DFT results

Crystal  Case  Functional  Remark  Result
β-Si3N4(0001) covered with NH2 (6.0 nm⁻²) and NH (6.0 nm⁻²)  band of the free N-H stretch of hydrogen-bonded NH2 bonded to Si (the higher in wavenumber of 2 such; one mode per cell) at the reacting site before the step N-H* + N-Hf(NH2)3* → (N)2Hf(NH2)2* + NH3 (earlier: HfCl4 binds at N-H and loses Cl as HCl, then NH3 replaces the grafted group's Cl with NH2, releasing HCl (three times)), slab model with a cell area of 1.5 nm²  GGA-PBEsol  -  mean bond length ⟨r⟩ of the stretching bonds 1.023 Å
reaction 31/5 Ti5Si3(s) + Si3H8(g) → 27/5 Ti5Si4(s) + 4 TiH2(s)  -  optB88-vdW//rev-vdW-DF2  not checked against measurements  reaction energy from total electronic energies -7.31 eV; free energy change of the reaction at 200 °C, 1 bar of each gas -5.55 eV; free energy change of the reaction at 300 °C, 1 bar of each gas -5.21 eV; free energy change of the reaction at 400 °C, 1 bar of each gas -4.86 eV
a-InGaZnO4 with OH coverage of 6.9 nm⁻²  C atom (bonded to H and 2 C; C-C 1.41 to 1.42 Å) of intact adsorbed Pt(MeCp)Me3, adsorbed at an areal density of 0.86/nm²  HSE06 ΔSCF on r2SCAN+rVV10 geometries  its lab check passed, but had no case like this; one small patch, and a learned potential made the glass; the surface is metastable, as it has a lower form; partly dissociated, with a bond stretched by over 18%; a bond of the surface opens  C 1s core-level binding energy (CLBE, from the surface's pre-adsorption vacuum level, aligned to one measured peak) 289.02 eV
gas-phase oxidative addition Mo(EtCp)2 + CH3CH2I → Mo(C2H5)(EtCp)2I  -  ωB97M-V//ωB97X-D3(BJ)  this method missed its lab check on transition metals' reaction enthalpies  enthalpy of reaction at 298 K -154.1 kJ mol⁻¹; Gibbs free energy change for the reaction at 100 °C and 1 bar -74.3 kJ mol⁻¹; Gibbs free energy change for the reaction at 200 °C and 1 bar -52.9 kJ mol⁻¹; Gibbs free energy change for the reaction at 300 °C and 1 bar -31.6 kJ mol⁻¹; Gibbs free energy change for the reaction at 400 °C and 1 bar -10.4 kJ mol⁻¹
aminated monoclinic HfO2(001), with 3.8 bridging NH2 and 3.8 bridging OH per nm², then modified (added HCl: 1.9 per nm²)  recoil ejection of Cl from the surface, kick along the outward normal to the Cl atom, which has 2 Cl-Hf bonds to the surface and lies 0.96 Å below the highest atom, 1.06 nm² cell at 0 K, one trajectory after a recoil of 6.975 eV  r2SCAN molecular dynamics  -  height of the Cl atom above its initial position at 8.68 fs 0.53 Å; height of the Cl atom above its initial position at 17.68 fs 1.05 Å; height of the Cl atom above its initial position at 26.68 fs 1.55 Å; height of the Cl atom above its initial position at 35.68 fs 2.03 Å; height of the Cl atom above its initial position at 46.18 fs 2.57 Å; height of the Cl atom above its initial position at 55.18 fs 3.01 Å
TiN(111) with a complete O monolayer at the would-be N positions and 1/3 ML of H bound to O  C atom (in C11H24HfN3, which has no bond to the surface; bonded to 3 H and N; one of 6 alike) of reacted HfCp(NMe2)3 (turned into C11H24HfN3 (with H from the slab, with no bond to the surface)), adsorbed at an areal density of 0.62/nm²  r2SCAN ΔSCF on r2SCAN+rVV10 geometries  not checked against measurements; an idealized termination; other products may be lower  initial-state part of the C 1s shift (relative to C bonded to 3 H and N in gaseous HfCp(NMe2)3, after adding the adsorbate-free surface's work function) 1.41 eV
amorphous SiO2 carrying 2.1 O-bound trimethylsilyl groups and 2.1 OH on each square nanometer  etch step (*O)3Si(OH) + HF(g) + H2O(g) → (*O)2SiF(OH) + *OH + H2O(g) (HF breaking the Si-O back bond, with H2O as the proton's relay), reaction site: Si, initial bonds to O: 1.60, 1.61, 1.62 and 1.65 Å, bond broken: 1.61 Å, cell area: 1.45 nm²  HSE06-D3(BJ)//r2SCAN+rVV10  not checked against measurements; one patch of a glass that a learned potential made; one site of one small amorphous model  E_coads (both molecules before reaction, negative when bound) -1.11 eV; overall reaction energy (isolated reactants to isolated products) 0.86 eV; energy of reaction for the most favourable site examined, with reactants and products at infinite separation -0.87 eV
cubic GaP  antisite P on the Ga sublattice, net magnetization 0 μB (q = +2), 1 μB (q = +1)  r²SCAN  this method missed its lab check  (1+/2+) defect level above the top of the valence band 0.76 eV; (1+/2+) defect level below the bottom of the conduction band 1.09 eV
amorphous phase of In-Ga-Zn-O with 1:3:6 cation stoichiometry  O atom (bonded to 1 In, 1 Ga and 2 Zn; 3.20 Å from the defect) at interstitial H (charge -1; as H on metal; nearest metals Zn at 1.6 Å, In at 2.2 Å, Zn at 2.6 Å, Ga at 2.7 Å and Ga at 3.1 Å)  HSE06 on r2SCAN geometries  such values missed their lab check; a learned potential made the glass; usually not the lowest form at this charge; includes a lasting rearrangement of the glass  ¹⁷O NMR quadrupolar coupling parameter C_Q 3.48 MHz
Si2Cl6* → 2 SiCl3* reaction on silicon-terminated tetragonal MoSi2(112) precovered with 12.1 fluorine atoms per nm²  periodic surface cell of 1.24 square nanometres  harmonic transition-state theory on optB88-vdW//rev-vdW-DF2  the same calculation in rev-vdW-DF2 missed its lab check on clean surfaces' barriers; the surface itself rearranges; may include a further rebuilding of the surface; only an estimate, as no saddle converged; may be too fast, as any rise to the separated fragments isn't counted  log10 k_fwd (s⁻¹) at 200 °C -16.6; log10 k_fwd (s⁻¹) at 300 °C -11.3; log10 k_fwd (s⁻¹) at 400 °C -7.5; log10 of the probability of reaction per impinging gas molecule at 300 °C, provided the layer does not block it -21.6
gas-phase reaction of SiHCl3 and Si(CH3)3(N(CH3)2) yielding SiHCl2N(CH3)2 and SiCl(CH3)3  -  r2SCAN-D4//ωB97X-D3(BJ)  not checked against measurements; part of the path wasn't followed, so the barrier may be higher  activation enthalpy ΔH‡ at 298 K for the singlet pathway from isolated reactants 88.7 kJ mol⁻¹
gas-phase oxidative addition of HCl to Mo(CH2CHCHCH2)2 to form MoH(CH2CHCHCH2)2Cl  -  collision theory for hard spheres 5 Å across  not checked against measurements; no saddle was found, and the real rate may be far lower; needs a change of spin, so may be far slower; may be far slower at low pressure  log10 of the upper limit to the high-pressure rate constant (cm³ molecule⁻¹ s⁻¹) for the singlet pathway at 100 °C -9.4; log10 of the upper limit to the high-pressure rate constant (cm³ molecule⁻¹ s⁻¹) for the singlet pathway at 200 °C -9.3; log10 of the upper limit to the high-pressure rate constant (cm³ molecule⁻¹ s⁻¹) for the singlet pathway at 300 °C -9.3; log10 of the upper limit to the high-pressure rate constant (cm³ molecule⁻¹ s⁻¹) for the singlet pathway at 400 °C -9.3